Task: estimate the r2SCAN+rVV10 result for an I atom (in HHfI2O; bonded to Hf; one of 2 alike) of the adsorbed product of the step O-HfI3* + H2O → O-HfI2(OH)* + HI (earlier: HfI4 binds at O-H and loses I as HI) on (101) face of alpha-cristobalite SiO2 carrying 4.9 hydroxyls per square nanometre as single silanols (coverage = 0.61/nm2) (remark: the product may have lower forms).
Answer: internuclear distance of the iodine-hafnium bond 2.72 Å and height above the topmost non-hydrogen atom of the adsorbate-free surface 3.2 Å